| Crystal | Space group | System | Theory | Remark | Result |
|---|---|---|---|---|---|
| (2×1)-reconstructed Si(100) surface with each dimer atom capped by a single H | - | band of the skeletal bend at N bonded to two C and Hf (mixed with the skeletal bend at Hf bonded to three N and Si; the 3rd highest in wavenumber of 3 such; 2 modes per cell) at the reacting site after the step Si-H* + Hf(NEt2)4 → Si-Hf(NEt2)3* + HNEt2, A_cell = 1.2 nm² | PBEsol | the product may have lower forms | harmonic wavenumber (intensity-weighted mean) 374 cm-1 |
| α-cristobalite SiO2(101) with 4.9 single silanols per nm² | - | band of the bend of OH bonded to Si (mixed with the motion of the slab's own bonds; Si-O stretch of OH bonded to Si; the lower in wavenumber of 2 such; one mode per cell) at the reacting site after the step Mg-O-H* + HfCl4 → Mg-O-HfCl3* + HCl (earlier: MgCp2 binds at O-H and loses Cp as CpH, then H2O replaces the grafted group's Cp with OH, releasing CpH), 1.6 nm² cell | r2SCAN+rVV10 | such values missed their lab check in r2SCAN+rVV10; the product may have lower forms; less sure, as it couples to atoms that were held | harmonic wavenumber 862 cm-1 |
| β-Si3N4(0001) with 6.0 NH2 and 6.0 NH per nm² | - | band of the wag of NH2 bonded to Si (mixed with the Si-N stretch of NH2 bonded to Hf and Si; one mode per cell) at the reacting site after the step N-H* + N-Hf(NH2)3* → (N)2Hf(NH2)2* + NH3 (earlier: HfCl4 binds at N-H and loses Cl as HCl, then NH3 replaces the grafted group's Cl with NH2, releasing HCl (three times)), 1.5 nm² cell | rev-vdW-DF2 | such values missed their lab check in r2SCAN+rVV10; the product may have lower forms | harmonic wavenumber 730 cm-1 |
| Ru(0001), with a quarter layer of O in hcp hollows (2×2) | - | band of the umbrella of CH3 bonded to In (2 modes per cell) at the reacting site after the step InMe3 → InMe2* + Me*, 1.0 nm² cell | PBEsol | such values missed their lab check in r2SCAN+rVV10; another conformer than in r2SCAN+rVV10; the product may have lower forms | harmonic wavenumber (intensity-weighted mean) 1136 cm-1 |
| a-InGaZnO4 (6.9 OH/nm²) | - | band of the rock of CH3 bonded to C (the 2nd highest in wavenumber of 4 such; one mode per cell) at the reacting site before the step O-AlMe(OiPr)* + H2O → O-Al(OH)(OiPr)* + CH4 (earlier: AlMe2(OiPr) monomer binds at O-H and loses Me as CH4), A_cell = 1.2 nm² | r2SCAN+rVV10 | such values missed their lab check in r2SCAN+rVV10; one small patch, and a learned potential made the glass | harmonic wavenumber 1132 cm-1 |
| monoclinic hafnia | P21/c | Si–Cu complex (Si(Hf)–Cu(i)), charge +2, C1 symmetry, local vibrational mode: the only one, mainly a stretch of O-Si | HSE06 at r2SCAN's lattice | its lab check passed, but had no case like this; may lie within the host's longitudinal optical band | harmonic wavenumber 876 cm-1 |